Computed values

We ran r2SCAN on tetragonal tantalum zinc silicide (Ta$_4$ZnSi) (P4/mcc) and found that its calculated band-gap energy (incl. SOC) is 0.00 eV.
We ran r2SCAN on orthorhombic strontium zinc germanide (Sr$_3$Zn$_4$Ge$_4$) (Immm) and found that its ΔE$_f$ is -0.53 eV atom⁻¹.
When rhombohedral AuZn$_6$Ga$_{12}$ intermetallic (R$\bar{3}$) is calculated with r2SCAN, the interband ε$_2$ at 3 eV is 12 and the interband ε$_2$ at 5 eV is 3.1.
We ran r2SCAN on Bi4(BO3)4(O2) (P-1) and found that its ΔE$_f$ is -1.72 eV atom⁻¹.
We ran r2SCAN on orthorhombic Ca$_8$InAl$_2$ intermetallic (Immm) and found that its theoretical density is 2.31 g cm⁻³.
When tetragonal yttrium nickel copper phosphide (Y$_2$Ni$_3$CuP$_4$) (P$\bar{4}$m2) is calculated with r2SCAN, the ΔE$_f$ is -0.99 eV atom⁻¹.
We ran r2SCAN on rhombohedral Sc$_2$MgRh$_4$In intermetallic (R$\bar{3}$m) and found that its interband ε$_2$ at 3 eV is 8.6 and its interband ε$_2$ at 5 eV is 10.
When monoclinic RhPt$_5$ intermetallic (C2/m) is calculated with r2SCAN, the N(E$_F$) including spin-orbit coupling is 1.29 per eV per atom and the atomisation energy per atom including spin-orbit effects is 5.18 eV atom⁻¹.